{"compound": "In₄NP₂Sb", "space_group": "P3m1, trigonal", "method": "HSE06", "formation energy per atom [eV atom⁻¹]": 0.02}
{"compound": "CaAu₂Si₂", "space_group": "I4/mmm, tetragonal", "method": "HSEsol", "calculated VBM–CBM gap [eV]": 0.00}